Computed values

Task: estimate the TASK result for substitutional N on an O site near the amorphous HfO₂/amorphous InGaZn₄O₇ interface (2.7 angstroms inside the InGaZn₄O₇ (amorphous) from interface 1) (remark: one site in one model; includes a wider rearrangement of the stack; an unsure charge correction; its depth differs with its charge; the same calculation in HSE06 missed its lab check).
Answer: E_t − E_v (+4/0), a-InGaZn₄O₇ 1.06 eV and E_t − E_v (+4/-1), a-InGaZn₄O₇ 1.08 eV

Q: What does HSE06 give for substitutional Zn on an Al site near the amorphous Al₂O₃/amorphous InGaZn₄O₇ interface (5.1 Å from interface 2 in a-Al₂O₃, coordinated by 5 O) (remark: one site in one model; a metastable level; includes a wider rearrangement of the stack; involves a charge at which the stack's own anions bond to each other; not converged with the cell's size; this method missed its lab check)?
A: The E_t − E_v (+1/0), a-InGaZn₄O₇ is 2.21 eV, the energy from the +1/0 transition level up to the amorphous InGaZn₄O₇ CBM is 0.26 eV, the E_t − E_v (+1/0), a-Al₂O₃ is 2.03 eV and the energy from the +1/0 transition level up to the amorphous Al₂O₃ CBM is 3.41 eV.